Simulation summary

(011̄3)-oriented Pd₅ZnAl₅ surface (space group P3m1, trigonal); DFT (r2SCAN); specific surface energy 1.30 J m⁻²
Tl3PaF8 (space group Pm-3m), (211) surface; DFT (r2SCAN); specific surface energy 0.17 J m⁻²
(130)-oriented ZnNiSi₂O₆ surface (space group C2/c, monoclinic); r2SCAN+U; specific surface energy 1.05 J m⁻²
(112̄3)-oriented W₂Mo₂C₃O₂ surface (space group R3̄m, rhombohedral); DFT (r2SCAN); specific surface energy 3.37 J m⁻²